Calculated properties

the reaction Ti(N(CH3)2)3(Cp)* → Ti(N(CH3)2)3* + (Cp)* on Si-terminated C54-TiSi2(111) precovered with 17.6 Ti per nm² (surface cell area 1.82 nm²) was studied in rev-vdW-DF2 (remark: the program warned about an electronic state), where its Ti–C distance in the transition state, breaking bond equals 2.68 Å, its magnitude of the TS imaginary frequency with the slab atoms held fixed equals 45 cm⁻¹, its net adsorbate charge at the transition state from Bader analysis equals -2.29 e and its zero-point energy contribution to the forward activation barrier equals 0.00 eV.